Compound  Symmetry  Case  Functional  Remark  Result
GaAl2N3  P3m1  +3% [11-20]/[1-100] shear strain  DFT-PBEsol  doubtful  hole mass (harmonic mean over directions) 0.595 m_e
ordered W0.5Mo0.5Se2  P-6m2  (0001)-plane biaxial strain: +1%  GFN1-xTB (tight binding)  doubtful: it relaxed to a cell whose proportions differ from the given one's by over 8%  hole mass (harmonic mean over directions) 0.631 m_e; energy relative to the unstrained cell 2.125 meV/atom; mean in-plane stress, positive in tension 1.750 GPa
Y2GaAlO6  P-6m2  -  RPBE  -  hole mass (harmonic mean over directions) 1.204 m_e
Pb2HfGeN4  Cm  uniaxially strained by +3% along [100]  GLLB-SC  -  hole mass (harmonic mean over directions) 1.011 m_e
ordered In0.5Ga0.5N  Pmn21  -  LAK  doubtful  hole mass (harmonic mean over directions) 0.304 m_e
SnSi5  P21/m  +2% biaxial strain in the (001) plane, other dimensions held  DFT-r2SCAN  -  hole mass (harmonic mean over directions) 0.234 m_e; energy relative to the unstrained cell 11.25 meV/atom; mean in-plane stress, positive in tension 3.873 GPa
tetragonal BaO2  I4/mmm  -  DFT-r2SCAN  doubtful  hole mass (harmonic mean over directions) 2.868 m_e
GeSi2N4  Pm  (100)-plane biaxial strain: -0.8%  GFN1-xTB (tight binding)  -  hole mass (harmonic mean over directions) 2.024 m_e; energy relative to the unstrained cell 1.399 meV/atom; mean in-plane stress, positive in tension -2.397 GPa
Si3As4  P-43m  -  DFT (LDA)  -  hole mass (harmonic mean over directions) 0.319 m_e; shear modulus (Hill average) 40.11 GPa; Young's modulus (Hill average) 99.58 GPa; elastic constant C11 103.8 GPa; elastic constant C12 44.43 GPa
PbMg3S4  R3m  2 GPa  BLYP  doubtful  hole mass (harmonic mean over directions) 2.189 m_e
ScTaO4  Cmc21  -  DFT-r2SCAN  doubtful  hole mass (harmonic mean over directions) 1.692 m_e
Hf3N2O3  Cmcm  8 GPa  DFT-PBE  -  hole mass (harmonic mean over directions) 0.991 m_e